First-principles data

Ni(VO)2(PO4)2·4H2O (I4/m) was studied in r2SCAN+U and HSE06, where its largest ω_LO among the polar modes equals 3604 cm^-1.
Within r2SCAN+U, Ba4YMn3O12 (R-3m) (at 600 K) is found to have a cubic anharmonic force as a percentage of the harmonic force at classical thermal displacements of 24, a percent 4-phonon contribution to τ⁻¹ of heat-carrying phonons of 21 and a tunnelling contribution as a percentage of thermal conductivity of 35.
TlCu2TaS4 (Ama2) was studied in r²SCAN, where its frequency of the strongest IR mode equals 416 cm^-1, its integrated intensity of the strongest infrared absorption band equals 229 km/mol, its total integrated IR intensity equals 996 km/mol and its largest ω_LO among the polar modes equals 435 cm^-1.
zircon (ZrSiO4) was studied in r²SCAN, where its average Zr vibrational frequency ω_av equals 237 cm^-1, its average Si vibrational frequency ω_av equals 599 cm^-1 and its average O vibrational frequency ω_av equals 507 cm^-1.
Experiment gives ZrO2 (baddeleyite, P21/c) a size of the birefringence of 0.07 (greatest minus least index). Experiment gives ZrO2 (phase not stated) an electronic permittivity of 4.8 (from refractive index squared) and a refractive index of 2.19 (average index). Within r²SCAN, ZrO2 (Pnma) is found to have an optical permittivity ε_opt of 4.69, a phonon contribution to the static permittivity of 12.6, an index of refraction (n) of 2.16, a birefringence Δn of 0.083, a reflectivity below the band gap of 0.135 and an electronic dipole polarizability of 4.72 Å³ per formula unit.
Mg3InGaO6 (R3m) was studied in r²SCAN (remark: signs depend on the cell's orientation), where its d33 (SHG) equals -0.67 pm/V, its d22 (SHG) equals -0.20 pm/V and its d31 (SHG) equals 0.09 pm/V.
Hole transport in SrTe2 (I4/mcm) was studied in r2SCAN + spin-orbit coupling (remark: The undoped crystal's own electrons and holes change the coefficient by 10 μV/K or more up to 10¹⁸ per cm³ at 600 K and up to 10¹⁹ at 900 K, and the second set's often at heavier doping and lower temperature too. Those values, of which some even have their sign reversed, hang on the gap, and on giving electrons and holes the same relaxation time. r2SCAN usually makes a gap too narrow. HSE06 gives these bands a gap of 0.84 eV), where its absolute Seebeck coefficient S(T = 900 K) at doping level N = 1e+18 cm⁻³ equals -16 μV K⁻¹, its absolute Seebeck coefficient S(T = 900 K) at doping level N = 1e+19 cm⁻³ equals 163 μV K⁻¹ and its absolute Seebeck coefficient S(T = 900 K) at doping level N = 1e+20 cm⁻³ equals 168 μV K⁻¹.
Sr2FeGaO5 (Cmc21) (at 300 K) was studied in r2SCAN+U, where its lattice component of thermal conductivity (κ_l) equals 2.5 W/(m K), its κ_L (isotopically pure) equals 2.5 W/(m K), its lattice thermal conductivity at a crystallite size of 100 nm equals 2.0 W/(m K), its lattice heat diffusivity equals 0.97 mm²/s, its volumetric specific heat at constant volume equals 2.57 MJ/(m³ K) and its C_v-weighted anharmonic phonon linewidth as % of frequency equals 4.6.
BaSrF4 (I41/amd) was studied in r²SCAN, where its average Ba vibrational frequency ω_av equals 114 cm^-1, its average Sr vibrational frequency ω_av equals 140 cm^-1 and its average F vibrational frequency ω_av equals 232 cm^-1.
Hole transport in SrCaAl2Si2N6 (P1) was studied in HSE06 + spin-orbit coupling, where its absolute Seebeck coefficient S(T = 900 K) at doping level N = 1e+18 cm⁻³ equals 703 μV K⁻¹, its absolute Seebeck coefficient S(T = 900 K) at doping level N = 1e+19 cm⁻³ equals 505 μV K⁻¹, its absolute Seebeck coefficient S(T = 900 K) at doping level N = 1e+20 cm⁻³ equals 308 μV K⁻¹ and its absolute Seebeck coefficient S(T = 900 K) at doping level N = 1e+21 cm⁻³ equals 131 μV K⁻¹.
Mobile electrons in AgInTeSe (Cc) was studied in HSE06 + spin-orbit coupling, where its absolute Seebeck coefficient S(T = 300 K) at doping level N = 1e+18 cm⁻³ equals -192 μV K⁻¹ and its absolute Seebeck coefficient S(T = 300 K) at doping level N = 1e+19 cm⁻³ equals -63 μV K⁻¹.
Within HSE06 + spin-orbit coupling, hole transport in CaAsO3 (P-1) is found to have a peak τ-scaled power factor σS²/τ at room temperature of 8.4 ×10¹⁰ W/(m K² s), a peak τ-scaled power factor σS²/τ at 600 K of 11 ×10¹⁰ W/(m K² s) and a peak τ-scaled power factor σS²/τ at 900 K of 11 ×10¹⁰ W/(m K² s).
Ba2Ti5O9 (Pmm2) was studied in r2SCAN+U (remark: has imaginary modes; may be too low, without LO-TO splitting), where its upper limit of the phonon spectrum equals 737 cm^-1.
Ba4ZrN4 (P-1) was studied in r²SCAN, where its frequency of the strongest IR mode equals 466 cm^-1, its integrated intensity of the strongest infrared absorption band equals 2416 km/mol, its total integrated IR intensity equals 10672 km/mol and its largest ω_LO among the polar modes equals 652 cm^-1.
Within HSE06 + spin-orbit coupling, hole transport in SrZr(AsO4)2 (C2/m) is found to have an absolute Seebeck coefficient S(T = 600 K) at doping level N = 1e+18 cm⁻³ of 800 μV K⁻¹, an absolute Seebeck coefficient S(T = 600 K) at doping level N = 1e+19 cm⁻³ of 601 μV K⁻¹, an absolute Seebeck coefficient S(T = 600 K) at doping level N = 1e+20 cm⁻³ of 403 μV K⁻¹ and an absolute Seebeck coefficient S(T = 600 K) at doping level N = 1e+21 cm⁻³ of 202 μV K⁻¹.
Hole transport in In3AsTe3 (Cm) was studied in HSE06 + spin-orbit coupling, where its absolute Seebeck coefficient S(T = 300 K) at doping level N = 1e+18 cm⁻³ equals 426 μV K⁻¹, its absolute Seebeck coefficient S(T = 300 K) at doping level N = 1e+19 cm⁻³ equals 243 μV K⁻¹, its absolute Seebeck coefficient S(T = 300 K) at doping level N = 1e+20 cm⁻³ equals 112 μV K⁻¹ and its absolute Seebeck coefficient S(T = 300 K) at doping level N = 1e+21 cm⁻³ equals 23 μV K⁻¹.
SrZnOTe (P63mc) (300 K) was studied in r²SCAN, where its median velocity of phonons carrying heat along the worst-conducting direction equals 1.5 km s⁻¹ and its κ-weighted median phonon lifetime for transport along the least conductive direction equals 17 ps.
Hole transport in Cu2InGaTe2Se2 (C2) was studied in r2SCAN + spin-orbit coupling (remark: The undoped crystal's own electrons and holes change the coefficient by 10 μV/K or more up to 10¹⁹ per cm³ at 600 K and up to 10¹⁹ at 900 K, and the second set's often at heavier doping and lower temperature too. Those values, of which some even have their sign reversed, hang on the gap, and on giving electrons and holes the same relaxation time. r2SCAN usually makes a gap too narrow. HSE06 gives these bands a gap of 0.84 eV), where its absolute Seebeck coefficient S(T = 900 K) at doping level N = 1e+18 cm⁻³ equals -108 μV K⁻¹, its absolute Seebeck coefficient S(T = 900 K) at doping level N = 1e+19 cm⁻³ equals 169 μV K⁻¹, its absolute Seebeck coefficient S(T = 900 K) at doping level N = 1e+20 cm⁻³ equals 270 μV K⁻¹ and its absolute Seebeck coefficient S(T = 900 K) at doping level N = 1e+21 cm⁻³ equals 130 μV K⁻¹.
Within HSE06 + spin-orbit coupling, mobile electrons in PbPdF4 (I4/mcm) is found to have an absolute Seebeck coefficient S(T = 900 K) at doping level N = 1e+18 cm⁻³ of -664 μV K⁻¹, an absolute Seebeck coefficient S(T = 900 K) at doping level N = 1e+19 cm⁻³ of -466 μV K⁻¹, an absolute Seebeck coefficient S(T = 900 K) at doping level N = 1e+20 cm⁻³ of -275 μV K⁻¹ and an absolute Seebeck coefficient S(T = 900 K) at doping level N = 1e+21 cm⁻³ of -122 μV K⁻¹.
Within r2SCAN+U, CaMnO3 (R-3) (600 K) is found to have a cubic anharmonic force as a percentage of the harmonic force at classical thermal displacements of 19, a percent 4-phonon contribution to τ⁻¹ of heat-carrying phonons of 7 and a tunnelling contribution as a percentage of thermal conductivity of 14.
CdBeSe2 (Cm) (600 K) was studied in r²SCAN, where its phonon frequency below which 50% of the heat is carried for a grain size of 100 nm equals 47 cm^-1 and its phonon frequency below which 90% of the heat is carried for a grain size of 100 nm equals 132 cm^-1.
BaLaAgO3 (P21/m) (300 K) was studied in r²SCAN, where its phonon frequency below which 50% of the heat is carried for a grain size of 100 nm equals 58 cm^-1 and its phonon frequency below which 90% of the heat is carried for a grain size of 100 nm equals 162 cm^-1.
Sb2O3 (Pccn) was studied in r²SCAN, where its lattice vibrational free energy at 50 K equals 57 meV/atom, its lattice vibrational free energy at 100 K equals 53 meV/atom, its lattice vibrational free energy at 200 K equals 39 meV/atom, its lattice vibrational free energy at 298 K equals 16 meV/atom, its lattice vibrational free energy at 600 K equals -91 meV/atom and its lattice vibrational free energy at 1000 K equals -289 meV/atom.
Within HSE06 + spin-orbit coupling, Sn3GeTe4 (R3m) is found to have a Seebeck coefficient along a at zero doping and T = 300 K of 28 μV K⁻¹, a Seebeck coefficient along a at zero doping and T = 600 K of 72 μV K⁻¹, a Seebeck coefficient along a at zero doping and T = 900 K of 115 μV K⁻¹, an intrinsic Seebeck coefficient along the c axis at room temperature of 107 μV K⁻¹, an intrinsic Seebeck coefficient along the c axis at 600 K of 109 μV K⁻¹ and an intrinsic Seebeck coefficient along the c axis at 900 K of 81 μV K⁻¹.